DFT results

According to r2SCAN, an NbOI2-type monolayer of NbOCl2 (at +2% strain along the metal-oxygen chain axis with the other axis held, uniform polarization reversal at fixed lattice) (remark: not checked against measurements) has a switching barrier of 101.96 meV per 8-atom cell.